According to DFT-PBE, a FeNi3B2(110) slab in #42 (film 3.6 angstroms in thickness) has a ⟨d_NN⟩ of 1.943 angstrom, a vertical distance between the film's topmost and bottommost nuclei of 2.541 angstrom and a minimum nearest-neighbour distance of 1.823 angstrom.
According to DFT-PBE, a delta1-molybdenum mononitride(11-20) slab (film 10.1 angstroms in thickness) has a ⟨d_NN⟩ of 2.134 angstrom, a vertical distance between the film's topmost and bottommost nuclei of 8.481 angstrom and a minimum nearest-neighbour distance of 2.078 angstrom.
At the PBE+D3(BJ) level, a 2D sheet of Cu3Bi2 in #164 (2-layer-thick film) shows a ⟨d_NN⟩ of 2.548 angstrom, a vertical distance between the top and bottom atoms of 11.55 angstrom and an average layer spacing d_avg of 7.226 angstrom.
According to DFT-PBEsol, a PbSnSSe(11-20) slab in #160 (film 4.2 angstroms in thickness) has a ⟨d_NN⟩ of 2.667 angstrom, a vertical distance between the film's topmost and bottommost nuclei of 2.097 angstrom and a minimum nearest-neighbour distance of 2.606 angstrom.
At the DFT-PBEsol level, a zinc-blende gallium(III) antimonide(110) slab (film 10.8 angstroms in thickness) shows a ⟨d_NN⟩ of 2.634 angstrom, a vertical distance between the film's topmost and bottommost nuclei of 9.165 angstrom and a minimum nearest-neighbour distance of 2.616 angstrom.
According to DFT-PBEsol, a Ge2ScSbTe5(010) slab in #8 (film 11.9 angstroms in thickness) has a ⟨d_NN⟩ of 2.778 angstrom, a vertical distance between the film's topmost and bottommost nuclei of 9.521 angstrom and a minimum nearest-neighbour distance of 2.735 angstrom.
According to DFT-PBEsol, a Pb3S2Se(10-10) slab in #164 (film 14.6 angstroms in thickness) has a ⟨d_NN⟩ of 2.801 angstrom, a vertical distance between the film's topmost and bottommost nuclei of 13.16 angstrom and a minimum nearest-neighbour distance of 2.657 angstrom.
According to PBE+D3(BJ), a sheet of ScNbS4 in P2/m (1 layer) has a ⟨d_NN⟩ of 2.464 angstrom, a vertical distance between the top and bottom atoms of 2.917 angstrom, an a of 3.499 angstrom and a lattice parameter b of 6.147 angstrom.
According to DFT-PBE, the (100) surface of HfGeO4 in I-4m2 (7.7 Å film) has a ⟨d_NN⟩ of 1.876 angstrom, a vertical distance between the film's topmost and bottommost nuclei of 6.181 angstrom and a minimum nearest-neighbour distance of 1.756 angstrom.
At the DFT-PBEsol level, a NiCu2Al(110) slab in #216 (film 4.0 angstroms in thickness) shows a ⟨d_NN⟩ of 2.420 angstrom, a vertical distance between the film's topmost and bottommost nuclei of 2.312 angstrom and a minimum nearest-neighbour distance of 2.381 angstrom.
According to DFT-PBE, a B1 aluminium nitride(110) slab (film 10.1 angstroms in thickness) has a ⟨d_NN⟩ of 1.979 angstrom, a vertical distance between the film's topmost and bottommost nuclei of 8.570 angstrom and a minimum nearest-neighbour distance of 1.942 angstrom.
According to DFT-PBEsol, a Ta2NbN3(10-10) slab in #189 (film 4.5 angstroms in thickness) has a ⟨d_NN⟩ of 2.003 angstrom, a vertical distance between the film's topmost and bottommost nuclei of 3.427 angstrom and a minimum nearest-neighbour distance of 1.990 angstrom.
According to DFT-PBEsol, an ordered HgSe0.5Te0.5(11-20) slab in #160 (film 4.5 angstroms in thickness) has a ⟨d_NN⟩ of 2.634 angstrom, a vertical distance between the film's topmost and bottommost nuclei of 2.952 angstrom and a minimum nearest-neighbour distance of 2.585 angstrom.
According to DFT-PBEsol, a (001)-oriented film of barium monosilicide (thickness ≈ 10 Å, Sr substituted for the outermost Ba) has a ⟨d_NN⟩ of 2.858 angstrom, a vertical distance between the top and bottom atoms of 8.563 angstrom and a substituent–host NN distance in the slab of 3.280 angstrom.
According to DFT-PBE, a niobium monophosphide(100) slab in #109 (film 5.0 angstroms in thickness) has a ⟨d_NN⟩ of 2.459 angstrom, a vertical distance between the film's topmost and bottommost nuclei of 3.334 angstrom and a minimum nearest-neighbour distance of 2.388 angstrom.
According to DFT-PBE, a (001)-oriented film of lanthanum monoselenide (thickness ≈ 9 Å, Sc substituted for the outermost La) has a ⟨d_NN⟩ of 2.824 angstrom, a vertical distance between the top and bottom atoms of 6.128 angstrom and a substituent–host NN distance in the slab of 2.588 angstrom.
According to DFT-r2SCAN, a β-trigermanium tetranitride(0001) slab (film 4.6 angstroms in thickness) has a ⟨d_NN⟩ of 1.783 angstrom, a vertical distance between the film's topmost and bottommost nuclei of 3.801 angstrom and a minimum nearest-neighbour distance of 1.725 angstrom.
At the DFT-PBEsol level, a lanthanum diantimonide(110) slab in #64 (film 6.6 angstroms in thickness) shows a ⟨d_NN⟩ of 3.036 angstrom, a vertical distance between the film's topmost and bottommost nuclei of 6.169 angstrom and a minimum nearest-neighbour distance of 2.864 angstrom.
At the DFT-PBE level, the (010) surface of CaAg in Cmcm (22.8 Å film) shows a ⟨d_NN⟩ of 3.031 angstrom, a vertical distance between the film's topmost and bottommost nuclei of 20.23 angstrom and a minimum nearest-neighbour distance of 2.875 angstrom.
At the DFT-PBEsol level, the (100) surface of ZrTi5N6 in C2/m (12.8 Å film) shows a ⟨d_NN⟩ of 2.075 angstrom, a vertical distance between the film's topmost and bottommost nuclei of 10.88 angstrom and a minimum nearest-neighbour distance of 2.009 angstrom.
According to DFT-PBEsol, the (001) surface of rock-salt LaSb in Fm-3m (16.1 Å film) has a ⟨d_NN⟩ of 3.191 angstrom, a vertical distance between the film's topmost and bottommost nuclei of 12.97 angstrom and a minimum nearest-neighbour distance of 3.139 angstrom.
According to DFT-PBEsol, a Lu3Pt2NiBi3(010) slab in #44 (film 13.7 angstroms in thickness) has a ⟨d_NN⟩ of 2.732 angstrom, a vertical distance between the film's topmost and bottommost nuclei of 11.77 angstrom and a minimum nearest-neighbour distance of 2.622 angstrom.
According to DFT-PBEsol, an ordered Ta0.5Nb0.5C(110) slab in #123 (film 8.9 angstroms in thickness) has a ⟨d_NN⟩ of 2.127 angstrom, a vertical distance between the film's topmost and bottommost nuclei of 6.761 angstrom and a minimum nearest-neighbour distance of 2.041 angstrom.
According to DFT-r2SCAN, the (11-20) surface of Ga2AlAsSb2 in P3m1 (4.2 Å film) has a ⟨d_NN⟩ of 2.507 angstrom, a vertical distance between the film's topmost and bottommost nuclei of 2.888 angstrom and a minimum nearest-neighbour distance of 2.394 angstrom.
At the DFT-PBEsol level, the (010) surface of B33 HfNi in Cmcm (4.9 Å film) shows a ⟨d_NN⟩ of 2.574 angstrom, a vertical distance between the film's topmost and bottommost nuclei of 2.555 angstrom and a minimum nearest-neighbour distance of 2.543 angstrom.
At the DFT-PBE level, a RuCoNi(11-20) slab in #156 (film 6.5 angstroms in thickness) shows a ⟨d_NN⟩ of 2.425 angstrom, a vertical distance between the film's topmost and bottommost nuclei of 5.034 angstrom and a minimum nearest-neighbour distance of 2.384 angstrom.
According to DFT-PBE, a CsTlClBr(110) slab in #99 (film 3.4 angstroms in thickness) has a ⟨d_NN⟩ of 3.127 angstrom, a vertical distance between the film's topmost and bottommost nuclei of 0.000 angstrom and a minimum nearest-neighbour distance of 2.790 angstrom.
At the PBE+D3(BJ) level, a 2D sheet of 2H-stannic sulfide in #164 (1-layer slab) shows a ⟨d_NN⟩ of 2.585 angstrom, a vertical distance between the top and bottom atoms of 2.973 angstrom and an a of 3.663 angstrom.
According to DFT-PBEsol, a chalcopyrite zinc tin diarsenide(110) slab in #122 (film 8.3 angstroms in thickness) has a ⟨d_NN⟩ of 2.480 angstrom, a vertical distance between the film's topmost and bottommost nuclei of 6.774 angstrom and a minimum nearest-neighbour distance of 2.413 angstrom.
According to DFT-PBE, the (101) surface of NbNiSi in P42/mmc (6.6 Å film) has a ⟨d_NN⟩ of 2.373 angstrom, a vertical distance between the film's topmost and bottommost nuclei of 4.921 angstrom and a minimum nearest-neighbour distance of 2.297 angstrom.
At the DFT-PBE level, the (111) surface of Au in Fm-3m (21.6 Å film) shows a ⟨d_NN⟩ of 2.950 angstrom, a vertical distance between the film's topmost and bottommost nuclei of 19.36 angstrom and a minimum nearest-neighbour distance of 2.948 angstrom.
According to DFT-r2SCAN, a RbInTe2(101) slab in #140 (film 8.5 angstroms in thickness) has a ⟨d_NN⟩ of 2.981 angstrom, a vertical distance between the film's topmost and bottommost nuclei of 7.013 angstrom and a minimum nearest-neighbour distance of 2.633 angstrom.